Simulation summary

CsCd2 in Imma by DFT (r2SCAN) → real part ε1 of the complex permittivity for 633 nm light 0.96, imaginary permittivity ε″ at 633 nm 13
Zr₃Te₂S₄ in P3m1, #156 by r²SCAN+rVV10 → shortest Zr–S distance 2.54 Å, shortest Zr–Te distance 2.90 Å
Sr₂ZnIn in P4/mmm, #123 by DFT (r2SCAN) → ωp 3.55 eV, RMS Fermi velocity 6.18 ×10⁵ m/s, interconnect figure of merit ρλ 26.3 ×10⁻¹⁶ Ω m², minimum unscreened plasma frequency 2.76 eV, largest intraband plasma frequency 4.76 eV, electrical resistivity times electron mean free path (ρ·λ) for transport along the best axis 16.0 ×10⁻¹⁶ Ω m²
CuMnIn₂Se₄ in I-42m, #121 by r²SCAN+rVV10 → Bader partial charge averaged over Cu sites 0.43 e, Bader partial charge averaged over Mn sites 1.06 e, Bader partial charge averaged over In sites 0.98 e, Bader partial charge averaged over Se sites -0.86 e
Fe₂NiPt₈ in C2/m, #12 by DFT (r2SCAN) → product of resistivity and electron mean free path along the least favourable axis 18.9 ×10⁻¹⁶ Ω m², current spin polarisation P 31 %
V₂WMo₃ in Cmmm, #65 by DFT (r2SCAN) → product of resistivity and electron mean free path along the least favourable axis 10.0 ×10⁻¹⁶ Ω m²
Sr₆Nb₇O₂₁ in R-3, #148 by DFT (r2SCAN) → volume per atom 13 Å3/atom
Ti6Ir2In in C2/m by DFT (r2SCAN) → Bader volume averaged over Ti sites 12.5 Å3, Bader volume averaged over Ir sites 24.1 Å3, Bader volume averaged over In sites 23.0 Å3
La3ScO6 in Cmc21 by DFT (r2SCAN) → shear modulus 46.4 GPa, E 123 GPa, Poisson coefficient 0.32, mass density 5.68 g/cm^3, hydrostatic bulk modulus 116 GPa, elastic anisotropy index Aᵁ 0.38
TiNiP in Pnma, #62 by DFT (r2SCAN) → ωp 2.16 eV, RMS Fermi velocity 1.88 ×10⁵ m/s, interconnect figure of merit ρλ 21.0 ×10⁻¹⁶ Ω m², minimum unscreened plasma frequency 1.81 eV, largest intraband plasma frequency 2.51 eV, electrical resistivity times electron mean free path (ρ·λ) for transport along the best axis 15.5 ×10⁻¹⁶ Ω m²
CrPd6Zn in P4/mmm by DFT (r2SCAN) → fractional change in magnetic moment per fractional change in volume 0.70, hydrostatic bulk modulus 169 GPa
GeNb(PO4)3 in R3c by r²SCAN shifted to the HSE06 gap → ordinary index no at 589 nm (E ⊥ c) 1.77, refractive index along the c axis at 589 nm 1.75
TiCoNiGe in F-43m, #216 by DFT (r2SCAN) → imaginary part of the interband dielectric function at 3 eV 19, imaginary part of the interband dielectric function at 5 eV 12
CaYPdGa in F-43m, #216 by DFT (r2SCAN) → Bader partial charge averaged over Ca sites 1.32 e, Bader partial charge averaged over Y sites 1.59 e, Bader partial charge averaged over Pd sites -1.59 e, Bader partial charge averaged over Ga sites -1.32 e
LiMnP in P4/nmm, #129 by DFT (r2SCAN) → mh (∥ ab) 0.72 m_0, hole effective mass along the c axis 5.2 m_0
SrSnO₃ in C222₁, #20 by r²SCAN shifted to the HSE06 gap → energy at which direct absorption first reaches 1 per micrometre 4.10 eV, computed absorption edge offset above Eg 0.38 eV, energy at which direct absorption first reaches 10 per micrometre 5.22 eV, direct absorption coefficient at 589 nm 0.00 per μm, ideal solar cell efficiency for a 0.5 μm thick absorber with direct absorption only 0.1 %